Calculated properties

Formula  Space group  Case  Theory  Fe contact hyperfine field Bc [T]
ZnMn₄Fe₂O₇  C2/m  element: Fe  r2SCAN, contact part  28.6
BaFe₂O₄  Ama2  element: Fe  r2SCAN, contact part  28.4
gamma-Fe2SiO4  Fd-3m  element: Fe  r2SCAN, contact part  27.0